scalar-relativistic PBE0 gives an isolated pair of neutral As and Rh atoms (lowest electronic state found, relative to the separate atoms) (remark: not checked against measurements) an interatomic potential energy U(r) at r = 1.3 Å of 37.35 eV, an interatomic potential energy U(r) at r = 1.4 Å of 21.63 eV, an interatomic potential energy U(r) at r = 1.5 Å of 11.79 eV, an interatomic potential energy U(r) at r = 1.6 Å of 5.659 eV, an interatomic potential energy U(r) at r = 1.8 Å of -0.277 eV and an interatomic potential energy U(r) at r = 2 Å of -1.981 eV.
scalar-relativistic PBE0 predicts that the Al + Os system (two neutral atoms in free space) (lowest state found, referenced to the free atoms) (remark: not checked against measurements; lacks spin-orbit coupling, which matters here) has an interatomic potential energy U(r) at r = 1.5 Å of 10.89 eV, an interatomic potential energy U(r) at r = 1.6 Å of 5.909 eV, an interatomic potential energy U(r) at r = 1.8 Å of 0.252 eV, an interatomic potential energy U(r) at r = 2 Å of -1.933 eV and an interatomic potential energy U(r) at r = 2.2 Å of -2.658 eV.
scalar-relativistic ωB97M-V gives an isolated pair of neutral Li and Rh atoms (lowest electronic state found, relative to the separate atoms) (remark: not checked against measurements) an interatomic potential energy U(r) at r = 0.1 Å of 9136.3 eV, an interatomic potential energy U(r) at r = 0.125 Å of 6291.7 eV, an interatomic potential energy U(r) at r = 0.15 Å of 4553.5 eV, an interatomic potential energy U(r) at r = 0.2 Å of 2671.9 eV, an interatomic potential energy U(r) at r = 0.25 Å of 1733.6 eV and an interatomic potential energy U(r) at r = 0.3 Å of 1173.2 eV.
scalar-relativistic ωB97M-V predicts that an isolated neutral Au–Au atom pair (lowest state found, referenced to the free atoms) (remark: not checked against measurements) has an interatomic potential energy U(r) at r = 0.45 Å of 8152.3 eV, an interatomic potential energy U(r) at r = 0.5 Å of 5651.0 eV, an interatomic potential energy U(r) at r = 0.6 Å of 2935.1 eV, an interatomic potential energy U(r) at r = 0.7 Å of 1642.8 eV, an interatomic potential energy U(r) at r = 0.8 Å of 959.2 eV and an interatomic potential energy U(r) at r = 0.9 Å of 579.0 eV.
scalar-relativistic PBE0 gives an isolated neutral Nb–Nb atom pair (lowest state found, referenced to the free atoms) (remark: not checked against measurements) an interatomic potential energy U(r) at r = 0.7 Å of 821.3 eV, an interatomic potential energy U(r) at r = 0.8 Å of 502.2 eV, an interatomic potential energy U(r) at r = 0.9 Å of 303.7 eV, an interatomic potential energy U(r) at r = 1 Å of 182.0 eV, an interatomic potential energy U(r) at r = 1.1 Å of 108.7 eV and an interatomic potential energy U(r) at r = 1.2 Å of 64.14 eV.
scalar-relativistic ωB97M-V gives an isolated pair of neutral Ar and Bi atoms (lowest electronic state found, relative to the separate atoms) (remark: not checked against measurements; lacks spin-orbit coupling, which matters here) an interatomic potential energy U(r) at r = 2.8 Å of 0.704 eV, an interatomic potential energy U(r) at r = 3 Å of 0.373 eV, an interatomic potential energy U(r) at r = 3.25 Å of 0.160 eV, an interatomic potential energy U(r) at r = 3.5 Å of 0.062 eV and an interatomic potential energy U(r) at r = 3.75 Å of 0.019 eV.
scalar-relativistic MP2 predicts that the P + Sb system (two neutral atoms in free space) (lowest state found, referenced to the free atoms) (remark: not checked against measurements) has an interatomic potential energy U(r) at r = 1.3 Å of 36.58 eV, an interatomic potential energy U(r) at r = 1.4 Å of 23.27 eV, an interatomic potential energy U(r) at r = 1.5 Å of 13.86 eV, an interatomic potential energy U(r) at r = 1.6 Å of 7.312 eV, an interatomic potential energy U(r) at r = 1.8 Å of -0.008 eV and an interatomic potential energy U(r) at r = 2 Å of -2.844 eV.
scalar-relativistic MP2 gives the Tc + Ag system (two neutral atoms in free space) (lowest state found, referenced to the free atoms) (remark: not checked against measurements) an interatomic potential energy U(r) at r = 0.4 Å of 5561.1 eV, an interatomic potential energy U(r) at r = 0.5 Å of 2909.9 eV, an interatomic potential energy U(r) at r = 0.6 Å of 1666.2 eV, an interatomic potential energy U(r) at r = 0.7 Å of 973.1 eV, an interatomic potential energy U(r) at r = 0.8 Å of 563.9 eV and an interatomic potential energy U(r) at r = 0.9 Å of 335.0 eV.
scalar-relativistic PBE0 predicts that the Ca + V system (two neutral atoms in free space) (lowest state found, referenced to the free atoms) (remark: not checked against measurements) has an interatomic potential energy U(r) at r = 0.5 Å of 917.3 eV, an interatomic potential energy U(r) at r = 0.6 Å of 536.8 eV, an interatomic potential energy U(r) at r = 0.7 Å of 306.5 eV, an interatomic potential energy U(r) at r = 0.8 Å of 179.7 eV, an interatomic potential energy U(r) at r = 0.9 Å of 113.7 eV and an interatomic potential energy U(r) at r = 1 Å of 74.32 eV.
scalar-relativistic ωB97M-V gives the Y + Hg system (two neutral atoms in free space) (lowest state found, referenced to the free atoms) (remark: not checked against measurements) an interatomic potential energy U(r) at r = 0.35 Å of 10539.1 eV, an interatomic potential energy U(r) at r = 0.4 Å of 7264.2 eV, an interatomic potential energy U(r) at r = 0.45 Å of 5093.9 eV, an interatomic potential energy U(r) at r = 0.5 Å of 3623.3 eV, an interatomic potential energy U(r) at r = 0.6 Å of 1973.5 eV and an interatomic potential energy U(r) at r = 0.7 Å of 1156.2 eV.
scalar-relativistic MP2 gives the K + Te system (two neutral atoms in free space) (lowest state found, referenced to the free atoms) (remark: not checked against measurements) an interatomic potential energy U(r) at r = 0.6 Å of 1020.9 eV, an interatomic potential energy U(r) at r = 0.7 Å of 609.3 eV, an interatomic potential energy U(r) at r = 0.8 Å of 386.4 eV, an interatomic potential energy U(r) at r = 0.9 Å of 257.5 eV, an interatomic potential energy U(r) at r = 1 Å of 176.4 eV and an interatomic potential energy U(r) at r = 1.1 Å of 122.3 eV.
scalar-relativistic r2SCAN predicts that the K + La system (two neutral atoms in free space) (lowest state found, referenced to the free atoms) (remark: not checked against measurements) has an interatomic potential energy U(r) at r = 0.6 Å of 1019.7 eV, an interatomic potential energy U(r) at r = 0.7 Å of 610.6 eV, an interatomic potential energy U(r) at r = 0.8 Å of 391.4 eV and an interatomic potential energy U(r) at r = 0.9 Å of 263.0 eV.
scalar-relativistic r2SCAN gives the Mg + Si system (two neutral atoms in free space) (lowest state found, referenced to the free atoms) (remark: not checked against measurements) an interatomic potential energy U(r) at r = 0.35 Å of 1110.6 eV, an interatomic potential energy U(r) at r = 0.4 Å of 811.2 eV, an interatomic potential energy U(r) at r = 0.45 Å of 619.4 eV, an interatomic potential energy U(r) at r = 0.5 Å of 490.3 eV, an interatomic potential energy U(r) at r = 0.6 Å of 288.4 eV and an interatomic potential energy U(r) at r = 0.7 Å of 169.0 eV.
scalar-relativistic ωB97M-V predicts that the Ba + Hg system (two neutral atoms in free space) (lowest state found, referenced to the free atoms) (remark: not checked against measurements) has an interatomic potential energy U(r) at r = 1.5 Å of 47.60 eV, an interatomic potential energy U(r) at r = 1.6 Å of 33.12 eV, an interatomic potential energy U(r) at r = 1.8 Å of 16.67 eV, an interatomic potential energy U(r) at r = 2 Å of 8.857 eV, an interatomic potential energy U(r) at r = 2.2 Å of 4.978 eV and an interatomic potential energy U(r) at r = 2.4 Å of 2.876 eV.
scalar-relativistic Hartree-Fock predicts that the Ca + Ag system (two neutral atoms in free space) (lowest state found, referenced to the free atoms) (remark: not checked against measurements) has an interatomic potential energy U(r) at r = 0.25 Å of 9768.9 eV, an interatomic potential energy U(r) at r = 0.3 Å of 6519.4 eV, an interatomic potential energy U(r) at r = 0.35 Å of 4390.6 eV, an interatomic potential energy U(r) at r = 0.4 Å of 3074.5 eV, an interatomic potential energy U(r) at r = 0.45 Å of 2224.2 eV and an interatomic potential energy U(r) at r = 0.5 Å of 1650.8 eV.
scalar-relativistic CCSD(T) gives the N + Nb system (two neutral atoms in free space) (lowest state found, referenced to the free atoms) (remark: not checked against measurements) an interatomic potential energy U(r) at r = 0.7 Å of 201.0 eV, an interatomic potential energy U(r) at r = 0.9 Å of 62.15 eV, an interatomic potential energy U(r) at r = 1 Å of 32.99 eV, an interatomic potential energy U(r) at r = 1.1 Å of 15.78 eV, an interatomic potential energy U(r) at r = 1.2 Å of 5.763 eV and an interatomic potential energy U(r) at r = 1.3 Å of -0.157 eV.
scalar-relativistic ωB97M-V gives the Se + I system (two neutral atoms in free space) (lowest state found, referenced to the free atoms) (remark: not checked against measurements) an interatomic potential energy U(r) at r = 0.3 Å of 10598.8 eV, an interatomic potential energy U(r) at r = 0.35 Å of 7214.3 eV, an interatomic potential energy U(r) at r = 0.4 Å of 5045.5 eV, an interatomic potential energy U(r) at r = 0.45 Å of 3555.7 eV, an interatomic potential energy U(r) at r = 0.5 Å of 2588.8 eV and an interatomic potential energy U(r) at r = 0.6 Å of 1479.3 eV.
scalar-relativistic MP2 gives an isolated pair of neutral Li and Cs atoms (lowest electronic state found, relative to the separate atoms) (remark: not checked against measurements) an interatomic potential energy U(r) at r = 0.35 Å of 965.2 eV, an interatomic potential energy U(r) at r = 0.4 Å of 701.8 eV, an interatomic potential energy U(r) at r = 0.45 Å of 526.9 eV, an interatomic potential energy U(r) at r = 0.5 Å of 404.2 eV, an interatomic potential energy U(r) at r = 0.6 Å of 245.7 eV and an interatomic potential energy U(r) at r = 0.7 Å of 154.4 eV.
scalar-relativistic LDA predicts that the B + Ir system (two neutral atoms in free space) (lowest state found, referenced to the free atoms) (remark: not checked against measurements) has an interatomic potential energy U(r) at r = 0.5 Å of 594.3 eV and an interatomic potential energy U(r) at r = 0.6 Å of 330.1 eV.
scalar-relativistic r2SCAN predicts that the Cl + Xe system (two neutral atoms in free space) (lowest state found, referenced to the free atoms) (remark: not checked against measurements) has an interatomic potential energy U(r) at r = 2 Å of 4.002 eV, an interatomic potential energy U(r) at r = 2.2 Å of 1.611 eV, an interatomic potential energy U(r) at r = 2.4 Å of 0.482 eV, an interatomic potential energy U(r) at r = 2.6 Å of -0.002 eV and an interatomic potential energy U(r) at r = 2.8 Å of -0.172 eV.
scalar-relativistic MP2 gives an isolated pair of neutral Al and Si atoms (lowest electronic state found, relative to the separate atoms) (remark: not checked against measurements) an interatomic potential energy U(r) at r = 0.4 Å of 883.8 eV, an interatomic potential energy U(r) at r = 0.45 Å of 683.1 eV, an interatomic potential energy U(r) at r = 0.5 Å of 529.9 eV, an interatomic potential energy U(r) at r = 0.6 Å of 298.9 eV, an interatomic potential energy U(r) at r = 0.7 Å of 176.2 eV and an interatomic potential energy U(r) at r = 0.8 Å of 109.8 eV.
scalar-relativistic MP2 predicts that the As + Pt system (two neutral atoms in free space) (lowest state found, referenced to the free atoms) (remark: not checked against measurements) has an interatomic potential energy U(r) at r = 0.5 Å of 3061.9 eV, an interatomic potential energy U(r) at r = 0.6 Å of 1600.2 eV, an interatomic potential energy U(r) at r = 0.7 Å of 895.6 eV, an interatomic potential energy U(r) at r = 0.8 Å of 533.2 eV, an interatomic potential energy U(r) at r = 0.9 Å of 328.8 eV and an interatomic potential energy U(r) at r = 1 Å of 205.3 eV.
scalar-relativistic r2SCAN predicts that the He + Zr system (two neutral atoms in free space) (lowest state found, referenced to the free atoms) (remark: not checked against measurements; r2SCAN's free Zr atom has a configuration that isn't the lowest in CCSD(T)) has an interatomic potential energy U(r) at r = 0.6 Å of 123.8 eV, an interatomic potential energy U(r) at r = 0.7 Å of 75.85 eV, an interatomic potential energy U(r) at r = 0.8 Å of 48.55 eV, an interatomic potential energy U(r) at r = 0.9 Å of 31.94 eV, an interatomic potential energy U(r) at r = 1 Å of 21.25 eV and an interatomic potential energy U(r) at r = 1.1 Å of 14.07 eV.
scalar-relativistic r2SCAN gives the Be + Ag system (two neutral atoms in free space) (lowest state found, referenced to the free atoms) (remark: not checked against measurements) an interatomic potential energy U(r) at r = 0.9 Å of 53.59 eV, an interatomic potential energy U(r) at r = 1 Å of 32.68 eV, an interatomic potential energy U(r) at r = 1.1 Å of 20.17 eV, an interatomic potential energy U(r) at r = 1.2 Å of 12.45 eV, an interatomic potential energy U(r) at r = 1.3 Å of 7.542 eV and an interatomic potential energy U(r) at r = 1.4 Å of 4.326 eV.
scalar-relativistic LDA predicts that an isolated pair of neutral O and Sb atoms (lowest electronic state found, relative to the separate atoms) (remark: not checked against measurements) has an interatomic potential energy U(r) at r = 0.5 Å of 827.7 eV, an interatomic potential energy U(r) at r = 0.6 Å of 463.2 eV, an interatomic potential energy U(r) at r = 0.7 Å of 272.1 eV, an interatomic potential energy U(r) at r = 0.8 Å of 167.1 eV, an interatomic potential energy U(r) at r = 0.9 Å of 105.1 eV and an interatomic potential energy U(r) at r = 1 Å of 64.70 eV.
scalar-relativistic r2SCAN predicts that the Sr + Hf system (two neutral atoms in free space) (lowest state found, referenced to the free atoms) (remark: not checked against measurements; lacks spin-orbit coupling, which matters here) has an interatomic potential energy U(r) at r = 1.1 Å of 143.7 eV, an interatomic potential energy U(r) at r = 1.2 Å of 94.78 eV, an interatomic potential energy U(r) at r = 1.3 Å of 62.89 eV, an interatomic potential energy U(r) at r = 1.4 Å of 42.04 eV, an interatomic potential energy U(r) at r = 1.5 Å of 28.25 eV and an interatomic potential energy U(r) at r = 1.6 Å of 19.01 eV.
scalar-relativistic ωB97M-V predicts that the Li + In system (two neutral atoms in free space) (lowest state found, referenced to the free atoms) (remark: not checked against measurements) has an interatomic potential energy U(r) at r = 0.35 Å of 863.0 eV, an interatomic potential energy U(r) at r = 0.4 Å of 609.6 eV, an interatomic potential energy U(r) at r = 0.45 Å of 444.3 eV, an interatomic potential energy U(r) at r = 0.5 Å of 333.3 eV, an interatomic potential energy U(r) at r = 0.6 Å of 200.6 eV and an interatomic potential energy U(r) at r = 0.7 Å of 125.8 eV.
scalar-relativistic PBE0 gives the Kr + Ba system (two neutral atoms in free space) (lowest state found, referenced to the free atoms) (remark: not checked against measurements) an interatomic potential energy U(r) at r = 2.4 Å of 2.585 eV, an interatomic potential energy U(r) at r = 2.6 Å of 1.350 eV, an interatomic potential energy U(r) at r = 2.8 Å of 0.731 eV, an interatomic potential energy U(r) at r = 3 Å of 0.425 eV, an interatomic potential energy U(r) at r = 3.25 Å of 0.242 eV and an interatomic potential energy U(r) at r = 3.5 Å of 0.151 eV.
scalar-relativistic LDA gives an isolated pair of neutral Zn and Sn atoms (lowest electronic state found, relative to the separate atoms) (remark: not checked against measurements) an interatomic potential energy U(r) at r = 2.2 Å of -0.698 eV and an interatomic potential energy U(r) at r = 2.4 Å of -1.099 eV.
scalar-relativistic Hartree-Fock gives the Nb + Sn system (two neutral atoms in free space) (lowest state found, referenced to the free atoms) (remark: not checked against measurements) an interatomic potential energy U(r) at r = 0.35 Å of 8188.5 eV, an interatomic potential energy U(r) at r = 0.4 Å of 5617.5 eV, an interatomic potential energy U(r) at r = 0.45 Å of 4009.7 eV, an interatomic potential energy U(r) at r = 0.5 Å of 2966.6 eV, an interatomic potential energy U(r) at r = 0.6 Å of 1717.2 eV and an interatomic potential energy U(r) at r = 0.7 Å of 1012.5 eV.
scalar-relativistic PBE0 gives the Be + Cs system (two neutral atoms in free space) (lowest state found, referenced to the free atoms) (remark: not checked against measurements) an interatomic potential energy U(r) at r = 0.125 Å of 9998.2 eV, an interatomic potential energy U(r) at r = 0.15 Å of 7305.3 eV, an interatomic potential energy U(r) at r = 0.2 Å of 4291.7 eV, an interatomic potential energy U(r) at r = 0.25 Å of 2693.7 eV, an interatomic potential energy U(r) at r = 0.3 Å of 1783.1 eV and an interatomic potential energy U(r) at r = 0.35 Å of 1243.0 eV.
scalar-relativistic Hartree-Fock gives the F + Y system (two neutral atoms in free space) (lowest state found, referenced to the free atoms) (remark: not checked against measurements) an interatomic potential energy U(r) at r = 1 Å of 49.44 eV, an interatomic potential energy U(r) at r = 1.1 Å of 29.48 eV, an interatomic potential energy U(r) at r = 1.2 Å of 16.91 eV, an interatomic potential energy U(r) at r = 1.3 Å of 8.648 eV, an interatomic potential energy U(r) at r = 1.4 Å of 3.122 eV and an interatomic potential energy U(r) at r = 1.5 Å of -0.516 eV.